{"formula": "CuCdGe2O6", "sg": "C2/c", "xc": "r²SCAN+U", "electric field gradient (EFG) Vzz at copper nuclei [×10²¹ V/m²]": 16.3, "EFG asymmetry parameter η at the Cu site": 0.07, "abs(CQ) for Cu [MHz]": 86.7, "highest NQR transition frequency for Cu [MHz]": 43.4, "electric field gradient (EFG) Vzz at cadmium nuclei [×10²¹ V/m²]": -5.09, "EFG asymmetry parameter η at the Cd site": 0.60}
{"formula": "Lu2V2O7", "sg": "P1", "xc": "r²SCAN+U", "valence-band effective DOS at 300 K [cm^-3]": 8.5e+19, "valence-band separation Ev1 − Ev2 within the VBM spin channel [eV]": 0.02, "depth of the opposite-spin valence-band top below the VBM [eV]": 2.58}
{"formula": "Sc6NiGa5", "sg": "Cmmm", "xc": "r2SCAN meta-GGA", "ρ × λ (worst axis) [×10⁻¹⁶ Ω m²]": 26.6, "spin polarization of the current [%]": -2}
{"formula": "Na(NH3)2Br", "sg": "C2/c", "xc": "r²SCAN+rVV10", "conduction-band density-of-states effective mass [m0]": 0.43, "NC (300 K) [cm^-3]": 7.1e+18, "energy separation to the next conduction band [eV]": 2.53, "hole mass [m0]": 4.4, "mdh* [m0]": 5.9, "valence-band effective DOS at 300 K [cm^-3]": 3.6e+20}
{"formula": "AlB12C2", "sg": "Cm", "xc": "r2SCAN meta-GGA", "G [GPa]": 210, "E [GPa]": 483, "Poisson ratio": 0.15, "crystal density [g/cm^3]": 2.61, "bulk modulus B [GPa]": 230, "universal anisotropy index (5G_V/GR + KV/KR − 6)": 0.17}
{"formula": "Sr2CaPd3Sb4", "sg": "P-4m2", "xc": "r²SCAN+rVV10", "g(EF) [per eV per atom]": 0.47}
{"formula": "ScHf3Zr3", "sg": "P63/m", "xc": "r2SCAN meta-GGA", "formation energy per atom [eV atom⁻¹]": 0.0}
{"formula": "FrTbZnSe3", "sg": "Cmcm", "xc": "HSE06 hybrid DFT", "remark": "4f levels left out", "theoretical minimum direct band gap [eV]": 2.98, "theoretical band gap including spin-orbit coupling [eV]": 2.86, "theoretical spin-orbit-corrected direct band-gap energy [eV]": 2.86}
{"formula": "Y2GaSe", "sg": "Cmcm", "xc": "r2SCAN meta-GGA", "atomic volume [Å³ per atom]": 24}
{"formula": "Y3Zn2Al9", "sg": "Immm", "xc": "r2SCAN meta-GGA", "optical reflectivity R at 450 nm [%]": 61, "optical reflectivity R at 550 nm [%]": 62, "optical reflectivity R at 633 nm [%]": 61, "optical reflectivity R at 650 nm [%]": 61}
{"formula": "TaFeSi", "sg": "P-62m", "xc": "r²SCAN + SOC", "Ta orbital magnetic moment (spin quantization axis along c) [μ_B]": -0.004, "Fe orbital magnetic moment (spin quantization axis along c) [μ_B]": 0.098, "Ta orbital magnetic moment (spin quantization axis along [120]) [μ_B]": -0.002, "Fe orbital magnetic moment (spin quantization axis along [120]) [μ_B]": 0.094}
{"formula": "BiGaO3", "sg": "R-3", "xc": "r²SCAN+rVV10 shifted to the HSE06 gap", "refractive index in the long-wavelength limit": 2.11, "optical dielectric constant": 4.46, "real refractive index (589 nm)": 2.18, "long-wavelength birefringence": 0.100, "birefringence value (Δn) at λ = 589 nm": 0.109, "Abbe coefficient": 21}